Calculated properties

Task: estimate the r²SCAN on HSE06 geometries result for a Co$_{\mathrm{Ga}}$ center in β-Ga$_2$O$_3$ (charge -1, spin 3/2, on the Ga site with 6 O at a mean 2.00 Å, about Cs symmetry, nucleus: Co with 6 O at 2.00 to 2.18 Å, part of the defect and with the most spin) (remark: not checked against measurements).
Answer: quadrupole coupling eQVzz/h of ⁵⁹Co -96.8 MHz

Q: What does hybrid DFT (HSE06) give for Co on Si's site in diamond cubic Si (Fd-3m) (charge 0, spin 1/2, about C3v symmetry, nucleus: Co with 4 Si at 2.31 to 2.33 Å, part of the defect and with the most spin) (remark: not checked against measurements; not fully relaxed; may be spin-contaminated)?
A: The quadrupole coupling eQVzz/h of ⁵⁹Co is -59.5 MHz and the field-gradient asymmetry η is 0.00.

Task: estimate the DD-PBE0 on HSE06 geometries result for Co on Si's site in 4H-SiC (P63mc) (4H polytype, charge 0, spin 1/2, on the hexagonal site of Si, about Cs symmetry, nucleus: Co with 4 C at 1.92 to 1.96 Å, part of the defect and with the most spin) (remark: not checked against measurements; may be spin-contaminated).
Answer: quadrupole coupling eQVzz/h of ⁵⁹Co -104 MHz